Calculated properties

Formula  Space group  Case  Theory  Remark  Result
GaAlSb2  I-42d  (110) surface, 13.0 Å film  HISS+SOC  -  E_vac − E_CBM 3.90 eV
Mo3Ni2N  P4132  S substituting for N, 1 in 4  DFT (r2SCAN)  -  substitution energy E_sub 2.71 eV
tetragonal As2 Ba1 Cu1 Mg1  I-4m2, no. 119  -  DFT-PBEsol  -  near-Fermi-level density of states (DOS, window half-width ≈ 0.2 eV) 0.455 states/eV per atom
Mg1 Sc1 Y2  -  (110) surface slab, thickness ≈ 7 Å  hybrid DFT (HSE06)  -  electron work function 2.96 eV
SnAu2F8  -  Hg substituting for Au in a sheet, 1 in 6  DFT (r2SCAN)  -  calculated widest band gap in the vicinity of the Fermi level 1.538 eV; calculated energy of the lowest unoccupied state relative to the highest occupied state 0.829 eV
Cl6 Mg2 Mn1  -  freestanding sheet  vdW-DF-cx  -  ionization potential (IP) 6.52 eV
HfTaSe2Te2  Cm  sheet, 3 layers  HSE03  -  calculated electronic band gap 0.00 eV
tetragonal Fe1 N1 Ni2 Pd1  P4/mmm, no. 123  P-for-N substitution, substitution level 1/6  DFT-PBEsol  -  near-Fermi-level density of states (DOS, window half-width ≈ 0.4 eV) 0.947 states/eV per atom; spin polarization ratio near the Fermi energy -42.78 %; net spin magnetic moment per cell 20.71 μB; largest on-site spin moment 2.616 μB
SnSi4  Cm  Ge substituting for Si (site 2 of 5), 1 in 24  DFT-PBEsol  -  substitution energy E_sub 0.02 eV
Rb2CdSn  Cmcm  -  HSE12  -  calculated widest band gap in the vicinity of the Fermi level 0.691 eV; calculated energy of the lowest unoccupied state relative to the highest occupied state 0.691 eV
monoclinic Hf1 Pt3 S8  C2/m, no. 12  freestanding sheet, N = 2 layers  HISS  -  electron effective mass 0.31 m₀
rhombohedral strontium orthovanadate (Sr3V2O8)  R-3m, no. 166  Ce-for-Sr substitution (6-fold site), substitution level 1/6  PBEsol+SOC  -  net spin magnetic moment per cell 1.95 μB; largest on-site spin moment 0.986 μB; max. abs. orbital moment on a single atom 0.980 μB
orthorhombic K2 O2 Zn1  Ibam, no. 72  -  hybrid DFT (HSE06)  -  calculated widest band gap in the vicinity of the Fermi level 3.718 eV; calculated energy of the lowest unoccupied state relative to the highest occupied state 3.718 eV
tetragonal Ag1 Co1 Hf4  P4/mmm, no. 123  -  DFT (r2SCAN)  doubtful  heat of formation -0.17 eV per atom
tetragonal Cr1 Hf2 In1  P4/mmm, no. 123  -  DFT (r2SCAN)  -  lowest Γ-point phonon frequency excluding acoustic modes (imaginary reported as negative) 80.95 1/cm
monoclinic Hf1 Se8 Sn1 Ta2  P2/m, no. 10  freestanding sheet, 1L  r2SCAN+rVV10  -  cleavage energy 0.31 J/m²
D019 WIr3  -  -  HSE12s  -  near-Fermi-level density of states (DOS, window half-width ≈ 0.4 eV) 0.456 states/eV per atom
FeRh5Ga4  P4/mmm  (110) surface, 8.4 Å film  hybrid DFT (HSE06)  -  near-Fermi-level density of states (DOS, window half-width ≈ 0.2 eV) 0.324 states/eV per atom; spin polarization ratio near the Fermi energy -5.04 %; largest on-site spin moment 3.714 μB
orthorhombic S6 Se1 Te1 Y8  Immm, no. 71  -  DFT-PBEsol  -  V/N 21.7 Å³/atom
rhombohedral Fe9 Nb2 Zr1  R-3m, no. 166  neutral N interstitial, 36-atom host supercell  hybrid DFT (HSE06)  -  net spin magnetic moment per cell 59.39 μB; largest on-site spin moment 2.849 μB
orthorhombic Ga6 P1 Sb5  Pmm2, no. 25  In-for-Ga substitution (site 3 of 4), substitution level 1/24  hybrid DFT (HSE06)  -  substitution energy E_sub 0.27 eV
CrB-type NbB  Cmcm  Mg substituting for Nb, 1 in 14  r2SCAN+D3(BJ)+SOC  -  near-Fermi-level density of states (DOS, window half-width ≈ 0.4 eV) 0.248 states/eV per atom
L12 Pt3Sn  Pm-3m, no. 221  Cu-for-Sn substitution, 25% Cu doping  vdW-DF-cx  -  near-Fermi-level density of states (DOS, window half-width ≈ 0.4 eV) 0.698 states/eV per atom
rhombohedral Cl6 Li1 Na2 Tl1  R3, no. 146  Pb-for-Na substitution (site 1 of 2), substitution level 1/6  MS-B86bl  doubtful: it includes the strain energy of another functional's geometry  substitution energy E_sub 1.57 eV